Computed values

r2SCAN run on InRh2S4 [Fd-3m] finished: density = 5.43 g/cm³, energy above competing phases = 54 meV/atom, cohesive energy = 4.20 eV/atom, states at Fermi level = 0.50 per eV per atom
r2SCAN run on spinel mercury indium sulfide finished: density = 5.66 g/cm³, energy above competing phases = -27 meV/atom, cohesive energy = 3.08 eV/atom; vs expt.: density 5.79 g/cm³ (spinel)
r2SCAN run on 6H-BaTcO3 [No. 194] finished: density = 6.94 g/cm³, energy above competing phases = -73 meV/atom, cohesive energy = 5.78 eV/atom
r2SCAN+rVV10 run on FeCo7 [Fm-3m] finished: density = 8.97 g/cm³, energy above competing phases = 43 meV/atom, cohesive energy = 4.99 eV/atom, states at Fermi level = 0.58 per eV per atom
SCAN run on cubic lutetium oxide finished: density = 9.52 g/cm³; vs expt.: density 9.41 g/cm³
r2SCAN run on Cr7Tc [No. 166] finished: density = 7.43 g/cm³, energy above competing phases = 44 meV/atom, cohesive energy = 3.79 eV/atom, states at Fermi level = 0.39 per eV per atom
r2SCAN run on Ca16SnSi7O32 [No. 1], spin-paired calculation finished: density = 3.47 g/cm³, cohesive energy = 6.07 eV/atom
r2SCAN run on ZrNb7 [No. 166] finished: density = 8.29 g/cm³, energy above competing phases = 46 meV/atom, cohesive energy = 6.29 eV/atom, states at Fermi level = 1.56 per eV per atom
r2SCAN+rVV10 run on strontium zirconium selenide [No. 62] finished: density = 5.36 g/cm³, energy above competing phases = 0 meV/atom, cohesive energy = 5.10 eV/atom
r2SCAN run on Ca3Ga4 [No. 71] finished: density = 3.83 g/cm³, energy above competing phases = 12 meV/atom, cohesive energy = 3.07 eV/atom, states at Fermi level = 0.53 per eV per atom
r2SCAN run on Ca2NiAlO5 [No. 46] finished: density = 3.96 g/cm³, energy above competing phases = 17 meV/atom, cohesive energy = 5.63 eV/atom, states at Fermi level = 0.08 per eV per atom
r2SCAN+rVV10 run on MgHgS2 [No. 122] finished: density = 5.03 g/cm³, energy above competing phases = 54 meV/atom, cohesive energy = 3.08 eV/atom
r2SCAN+U run on triplite-type Co2(PO4)F [C2/c] finished: density = 4.32 g/cm³, energy above competing phases = -17 meV/atom
r2SCAN+rVV10 run on Y2GaSi [No. 11] finished: density = 5.06 g/cm³, energy above competing phases = -16 meV/atom, cohesive energy = 5.01 eV/atom, states at Fermi level = 0.36 per eV per atom
r2SCAN+rVV10 run on rocksalt scandium monoselenide [No. 225] finished: density = 5.11 g/cm³, energy above competing phases = 33 meV/atom, cohesive energy = 5.29 eV/atom, states at Fermi level = 0.59 per eV per atom
r2SCAN run on Tm2V3Ge4 [No. 62] finished: density = 8.44 g/cm³, energy above competing phases = 7 meV/atom, states at Fermi level = 0.34 per eV per atom